* amorphous phase of InGaZnO₄ (3 K/ps quench), Zn atom (bonded to 4 O; 3.40 Å from the defect) at an O vacancy holding one H (charge -1; as H on metal; the missing O was bonded to 2 In, 1 Ga and 1 Zn; nearest metals In at 1.3 Å, In at 2.1 Å, Ga at 2.3 Å, Zn at 2.7 Å and Ga at 3.4 Å): r²SCAN (remark: such values missed their lab check; a learned potential made the glass; metals trap two of the electrons, and in HSE06 such forms are almost never as stable as charge +1) electric quadrupole interaction constant C_Q(⁶⁷Zn) 21.9 MHz, EFG asymmetry parameter η 0.65